DFT results

We ran PBE on substitutional tin on the indium site (next to 4 Au, 2 Hf, 4 In and 2 Zr) in Au6HfIn6Zr3 (space group No. 121) (16.7% Sn-doped) and found that its electronic DOS in a window of about ±0.4 eV centered on the Fermi energy is 0.578 states/eV per atom. When substitutional manganese on the cobalt site in BCo (space group No. 62) (1 out of 16) is calculated with PBEsol, the electronic DOS in a window of about ±0.4 eV centered on the Fermi energy is 0.430 states/eV per atom, the degree of spin polarisation around E_F is -17.55 %, the cell spin magnetic moment is 1.658 Bohr magnetons and the largest atomic spin magnetic moment is 1.019 Bohr magnetons. When substitutional tungsten on the niobium site in A15 GaNb3 (1 out of 24) is calculated with PBE, the electronic DOS in a window of about ±0.4 eV centered on the Fermi energy is 1.251 states/eV per atom. We ran WC on substitutional chlorine on the carbon site in B1 CTa (1 out of 16) and found that its electronic DOS in a window of about ±0.4 eV centered on the Fermi energy is 0.304 states/eV per atom.